Calculated properties

At the rMS-RPBEl level, Ge substituting for Al in PdNi4AlP in P4/mmm (1 in 4) shows a density of states within about 0.4 eV of the Fermi level of 0.337 states/eV per atom.